Computed values

Te substituting for I (site 1 of 2) in NbBr2I2 (Immm) (1 in 16) was studied in r2SCAN+rVV10, where its total spin moment per cell equals 1 μ_B and its largest single-site spin moment (m_max) equals 0.385 μ_B.